Simulation summary

formula	system	functional	remark	result
low-density non-crystalline InGaZnO<sub>4</sub> (mass density 5.53 g/cm³)	O atom (neighbours Ga at 1.94 Å (which has 3 O), Ga at 1.94 Å (4 O), Zn at 2.17 Å (4 O), In at 2.27 Å (4 O); 2.7 Å from the defect) at an O vacancy holding one H (charge +1; as H on metal; the missing O was bonded to 1 In and 2 Ga; nearest metals Ga at 1.8 Å, Ga at 1.8 Å, In at 2.2 Å, Zn at 3.4 Å and In at 3.4 Å)	LAK ΔSCF on r2SCAN geometries	not checked against measurements; a learned potential made the glass; without the cell's charged background, about 0.2 eV higher per unit of positive charge	oxygen 1s core-level binding energy minus its mean value in the film without defects 1.42 eV
alpha-quartz SiO<sub>2</sub>	O–O defect pair (O<sub>i</sub>–O<sub>i</sub>), charge -2, atom: O with 2 Si at 1.58 to 1.75 Å, 2.4 Å from the defect	PBEsol ΔSCF on r2SCAN geometries	such values missed their lab check	O 1s core-electron binding energy shift (ΔCEBE) relative to the pristine lattice -3.07 eV
Si-I	Li–O defect pair (Li<sub>i</sub>–O<sub>i</sub>), charge +1, atom: O with 2 Si at 1.65 Å and 1 Li at 1.87 Å, part of the defect	r2SCAN ΔSCF	such values missed their lab check; one k-point can split like atoms by about 0.3 eV	ΔE<sub>B</sub>(O 1s) relative to O_i (q = 0) 0.83 eV; initial-state component of the O 1s XPS chemical shift, referenced to the oxygen interstitial in the 0 charge state 0.84 eV; core-hole screening contribution to the O 1s binding-energy shift with respect to the oxygen interstitial with charge 0 -0.01 eV